First-principles data

[r2SCAN+rVV10 with HSE06 band edges] C6H6AgNO3S [P21/c], Ag vacancy (remark: further charges may be stable): unpaired electrons (charge 0) = 1, unpaired electrons (charge -1) = 0.00
[DFT (r2SCAN)] orthorhombic In2AuEu [Cmcm, No. 63]: states at Fermi level with spin-orbit coupling = 0.79 per eV per atom
[DFT (r2SCAN)] BiNbO4 [P-1], (011) surface, ending in O over O, O and Nb: tensile surface stress averaged over directions = -0.4 N/m
[DFT (r2SCAN)] V12CoAl3 [Pmmm], (010) surface, ending in V over V4Al2 and, on the other side, ending in V over V4CoAl: mean surface energy = 2.46 J/m², mean tensile surface stress averaged over directions = 1.6 N/m